Computed values

## aqueous [Ni(C4H4NO2)(H2O)5]⁺, octahedral, triplet, ligand bound by 1 amide N; ligand, in any protonation state: succinimidate
B3LYP-D4/C-PCM with no outer waters results
maximum harmonic frequency ω_max: 3826 cm^-1

## Ga-Zn-O in the amorphous phase (Ga:Zn at. ratio 1:2), O atom (neighbours Ga at 1.87 Å (which has 4 O), Ga at 1.87 Å (4 O), Ga at 1.91 Å (3 O); 3.04 Å from the defect) at an O vacancy holding one H (charge 0; as H on metal; the missing O was bonded to 1 Ga and 3 Zn; nearest metals Ga at 2.0 Å, Zn at 2.0 Å, Zn at 2.3 Å, Zn at 2.6 Å and Ga at 3.5 Å)
HSE06 on r²SCAN geometries results
remark: a learned potential made the glass; this form is never the stable one in HSE06
atomic s spin population ρs in the PAW sphere: 0.010 electrons
p component of the local spin magnetization in the PAW sphere: 0.043 electrons

## HfZrO4 (space group Pc), vacancy of O, polar orthorhombic phase, Hf and Zr in alternate (001) planes, charge +1, spin 1/2, on the O site with 1 Hf and 2 Zr at a mean 2.11 Å, about C1 symmetry, nucleus: Hf with 7 O at 2.04 to 2.27 Å, 6.48 Å from the atom with the most spin
PBEsol on HSE06 geometries results
∫(ρ↑ − ρ↓) dV over the atom's Voronoi cell: 0.005 electrons

## bare MgO(100), surface O atom (bonded to H and 5 Mg; donating an H bond to S; 0.1 Å above the adsorbate-free surface's top heavy atom) beside reacted H2S (split into SH (on Mg) and H (on O)), coverage 0.71 per nm²
r²SCAN on r²SCAN+rVV10 geometries results
remark: other products may be lower
O Bader charge (ground state): -1.58 e
net Bader charge of the core-ionized oxygen atom, core-hole charge included: -0.94 e

## La-doped HfO₂/SiO₂/Si(001), Si atom (bonded to 4 O at 1.59 to 1.66 Å; 1.7 Å into the amorphous SiO2 from the SiO2/HfO2 interface nearest the channel's lower face) in a stack
r²SCAN ΔSCF on HSE06 geometries results
remark: atoms' shifts narrowly missed their lab check; one small model of the interface; the frozen core made Si's shifts 12% too large in test molecules; includes this model's interface dipole
Si 2p chemical shift from the average binding energy in the bulk-like region of the elemental Si: 4.19 eV

## free-standing (101) slab of polar orthorhombic (Pca21) HfO₂ with 12 cation layers, 3 adsorbed H₂O per face in a 36 Å² cell, negative face given 1 H⁺ taken from the positive face, polar direction c
r²SCAN+rVV10 results
remark: not checked against measurements
mean cation q_Bader (cation layer 1 from the +P face): 2.66 e
mean cation q_Bader (cation layer 2 from the +P face): 2.68 e
mean cation q_Bader (cation layer 3 from the +P face): 2.66 e
mean cation q_Bader (cation layer 4 from the +P face): 2.66 e
mean cation q_Bader (cation layer 5 from the +P face): 2.66 e
mean cation q_Bader (cation layer 6 from the +P face): 2.66 e

## CC(C)O* → CCO* + C* on Ru(101̄5)
RPBE//rev-vdW-DF2 results
Ea from the adsorbed reactant: 0.80 eV

## beta-Si3N4 (space group P63/m), Ge on Si's site, charge -1, spin 1/2, about Cs symmetry, nucleus: Si with 4 N at 1.70 to 1.75 Å, 3.15 Å from the atom with the most spin
HSE06 results
remark: this charge is never the stable one
∫(ρ↑ − ρ↓) dV over the atom's Voronoi cell: 0.008 electrons
s contribution to the site's PAW-sphere spin magnetisation: 0.002 electrons
integrated p spin density inside the atomic PAW sphere: 0.003 electrons
d-orbital spin population in the atom's PAW sphere: 0.001 electrons